First-principles data

When HfNi3B2 in P6/mmm is calculated with DFT (r2SCAN), the density is 10.08 g/cm^3, the energy relative to competing phases is 150 meV atom⁻¹, the cohesive energy E$_c$ is 5.92 eV atom⁻¹ and the DOS at E$_F$ is 0.60 per eV per atom.